First-principles data

Within ωB97M-V//r2SCAN+rVV10, the reaction O-Hf(OMe)3* + H2O → O-Hf(OH)(OMe)2* + MeOH (co-reactant's ligand exchange; following O-H* + Hf(OMe)4 → O-Hf(OMe)3* + MeOH; the grafted Hf is bonded to one O and one OH of the surface) on α-cristobalite SiO₂(101) surface with a single-silanol density of 4.9 nm⁻² (1.63 nm² surface cell) (remark: not checked against measurements) is found to have a binding energy before reaction (negative if bound) of -0.89 eV, an energy change on going from the separated reactants to the separated products of 0.03 eV, an E(adsorbed products) − E(separated reactants), before desorption of -0.81 eV and a desorption energy of the gaseous product of 0.84 eV.

Within HSE06-D3(BJ)//r2SCAN+rVV10 with a ωB97M-V cluster correction, the etch step (*Si)(*SiF)2SiF + H2O(g) → (*Si)(*SiF)SiF(OH) + *SiHF (H2O breaking the Si-Si chain bond) on fluorine-terminated silicon (110) with one Si-F bond per top-layer atom (1.25 nm² surface cell) (remark: not checked against measurements) is found to have a binding energy of the reactant to the surface (negative if bound) of -0.38 eV and a reaction energy from separated reactants to product of -0.21 eV.